Simulation summary

crystal & system & functional & remark & result \\
\hline
amorphous In-Ga-Zn oxide (In:Ga:Zn = 2:1:3) & Zn atom (bonded to 4 O; 3.80 Å from the defect) at an O vacancy holding one H (charge -1; as H on metal; the missing O was bonded to 3 In; nearest metals In at 2.1 Å, In at 2.6 Å, In at 2.6 Å, Ga at 2.6 Å and Ga at 3.1 Å) & HSE06 on r2SCAN geometries & such values missed their lab check; a learned potential made the glass; the structure isn't a minimum in HSE06; it may ionize in a larger cell; metals trap two of the electrons, and in HSE06 such forms are almost never as stable as charge +1 & nuclear quadrupole coupling constant C_Q of ⁶⁷Zn -18.5 MHz \\
amorphous oxide of In and Zn in the atomic ratio 1:2 & Zn atom (bonded to 4 O; 2.87 Å from the defect) at an O vacancy (charge 0; the missing O was bonded to 3 Zn; nearest metals Zn at 1.5 Å, Zn at 1.7 Å, Zn at 1.7 Å, Zn at 2.9 Å and Zn at 3.2 Å) & LAK on r2SCAN geometries & such values missed their lab check; a learned potential made the glass & nuclear quadrupole coupling constant C_Q of ⁶⁷Zn -21.5 MHz \\
amorphous oxide of Ga and Zn in the atomic ratio 1:5 & Zn atom (bonded to 4 O; 3.13 Å from the defect) at an O vacancy (charge 0; the missing O was bonded to 5 Zn; nearest metals Zn at 1.9 Å, Zn at 2.0 Å, Zn at 2.1 Å, Zn at 2.4 Å and Zn at 2.6 Å) & HSE06 on r2SCAN geometries & such values missed their lab check; a learned potential made the glass & nuclear quadrupole coupling constant C_Q of ⁶⁷Zn 20.3 MHz \\
amorphous oxide of In and Zn in the atomic ratio 1:5 & Zn atom (bonded to 4 O; 2.76 Å from the defect) at interstitial H (charge -1; as a hydroxyl; nearest metals Zn at 2.4 Å, Zn at 2.5 Å, Zn at 2.7 Å, Zn at 2.8 Å and In at 2.8 Å) & r²SCAN & such values missed their lab check; a learned potential made the glass; it may ionize in a larger cell; metals trap two of the electrons, and in HSE06 such forms are almost never as stable as charge +1; includes a lasting rearrangement of the glass & nuclear quadrupole coupling constant C_Q of ⁶⁷Zn -25.7 MHz; EFG tensor asymmetry 0.35 \\
amorphous Ga-Zn oxide (Ga:Zn = 1:2) & Zn atom (bonded to 3 O; to 4 O without the defect; 1.61 Å from the defect) at an O vacancy (charge 0; the missing O was bonded to 1 Ga and 3 Zn; nearest metals Zn at 1.6 Å, Zn at 1.7 Å, Ga at 1.8 Å, Zn at 2.3 Å and Zn at 3.5 Å) & HSE06 on r2SCAN geometries & such values missed their lab check; a learned potential made the glass; the sign means little, as η is near 1 & nuclear quadrupole coupling constant C_Q of ⁶⁷Zn 16.9 MHz \\
amorphous oxide of Ga and Zn in the atomic ratio 1:1 & Zn atom (bonded to 4 O at 1.91 to 2.15 Å), defect-free, melt-quenched sample 3 & HSE06 on r2SCAN geometries & such values missed their lab check; a learned potential made the glass & nuclear quadrupole coupling constant C_Q of ⁶⁷Zn 27.3 MHz \\
amorphous oxide with a metal composition of In:Ga:Zn = 5:1:6 & Zn atom (bonded to 4 O; to 5 O without the defect; 2.58 Å from the defect) at interstitial H (charge -1; as a hydroxyl; nearest metals Ga at 2.4 Å, In at 2.5 Å, Ga at 2.5 Å, Zn at 2.6 Å and Zn at 2.6 Å) & r²SCAN & such values missed their lab check; a learned potential made the glass; it may ionize in a larger cell; metals trap two of the electrons, and in HSE06 such forms are almost never as stable as charge +1; includes a lasting rearrangement of the glass & nuclear quadrupole coupling constant C_Q of ⁶⁷Zn 14.1 MHz; EFG tensor asymmetry 0.89 \\
amorphous oxide with a metal composition of In:Ga:Zn = 1:3:6 & Zn atom (bonded to 4 O; to 5 O without the defect; 2.55 Å from the defect) at an O vacancy (charge +2; the missing O was bonded to 1 Ga and 3 Zn; nearest metals Zn at 2.3 Å, Zn at 2.5 Å, Zn at 2.6 Å, Ga at 2.8 Å and Zn at 3.2 Å) & LAK on r2SCAN geometries & such values missed their lab check; a learned potential made the glass; includes a lasting rearrangement of the glass & nuclear quadrupole coupling constant C_Q of ⁶⁷Zn 26.2 MHz \\